First-principles data

monoclinic V2Nb2CN3 in Cm, no. 8 by PBE -> min. internuclear distance 1.999 Å
monoclinic AlSc2N3 in C2/m, no. 12 by r2SCAN -> min. internuclear distance 2.040 Å
monoclinic Mo2TiHfSi4 in C2/m, no. 12 by r2SCAN -> min. internuclear distance 2.484 Å
monoclinic Ni3Co2Fe in C2/m, no. 12 by PBEsol -> min. internuclear distance 2.442 Å
monoclinic AlIn6 in C2/m, no. 12 by PBE -> min. internuclear distance 3.084 Å
monoclinic Lu2RbCsSe4 in C2/m, no. 12 by PBE -> min. internuclear distance 2.849 Å
monoclinic ZnCd2S3 in C2, no. 5 by r2SCAN -> min. internuclear distance 2.342 Å
zinc-blende CdO(110), 5.4 Å film by PBEsol (remark: doubtful) -> min. internuclear distance 2.064 Å
matlockite-type BaFCl in P4/nmm, (100) surface, 6.6 Å film by PBE (remark: doubtful) -> min. internuclear distance 2.500 Å
monoclinic MnNaF4 in P21/c, no. 14 by PBE -> min. internuclear distance 1.853 Å
monoclinic SnGeO4 in P21/c, no. 14 by PBE -> min. internuclear distance 1.888 Å
monoclinic Ir2B3 in C2/m, no. 12 by PBE -> min. internuclear distance 1.823 Å